Simulation summary

crystal  space group  case  functional  remark  E_surf [J m-2]
inverse perovskite Ba₃PbO (210) surface  -  -  r²SCAN+rVV10  -  0.76
rhombohedral aluminum selenide (Al₂Se₃)  No. 166  (0001)-oriented surface  r²SCAN+D4  -  0.12
orthorhombic Mn₃FeGe₂ (211) surface  No. 38  nonmagnetic calculation  r²SCAN+rVV10  -  1.93
orthorhombic Mg₂Rh₃Zn (131) surface  No. 65  -  r2SCAN meta-GGA  -  1.75
tetragonal CuZnGaS₃ (106) surface  No. 122  -  r2SCAN meta-GGA  -  0.63
rhombohedral Sr₃MoO₆ (011̄2) surface  No. 148  -  r²SCAN+rVV10  -  0.95
triclinic Au₉Si₂O₈(NO₃)  No. 1  (011̄)-oriented surface  r2SCAN meta-GGA  may be polar  0.23
monoclinic Cs₃(SH)S (011) surface  No. 14  -  r²SCAN+rVV10  perhaps lowered by a distortion  0.22
BaGeTeO6  P-6c2  (20-23) surface  r2SCAN meta-GGA  may be polar  1.02
cubic LuScRu₂ (331) surface  No. 225  -  r2SCAN meta-GGA  -  2.06
Ca3Ag3Zn8  Immm  (121) surface  r²SCAN+rVV10  -  1.17
orthorhombic Ba₂CdSe₃ (001) surface  No. 62  -  r²SCAN+rVV10  -  0.53